Computed values

formula & space group & system & theory & lowest Γ-point phonon frequency excluding acoustic modes (imaginary reported as negative) [1/cm] \\
\hline
MgHfPd2 & Fm-3m, #225 & +3% equibiaxial strain in (111), other strain components zero & r2SCAN meta-GGA & 75.61 \\
Cu2GeS2Se & Imm2, #44 & - & r2SCAN meta-GGA & 68.23 \\